Computed values

crystal	method	spin multiplicity 2S+1 of the electronic ground state
gaseous WBr4	ωB97M-V//PBE0-D3(BJ)	3